- K$_2$PdTe$_2$ (space group Cmc2$_1$, orthorhombic): GGA-PBEsol mean electron effective mass 0.47 m_e
- CaBAsO$_5$ (space group P3$_1$21, trigonal), at the lattice parameters of CaBPO$_5$: LAK mean electron effective mass 0.56 m_e
- HgZn$_6$S$_7$ (space group R3m, rhombohedral): r²SCAN mean electron effective mass 0.21 m_e
- NaAg$_2$InCl$_6$ (space group R3, rhombohedral): DFT-LDA mean electron effective mass 0.37 m_e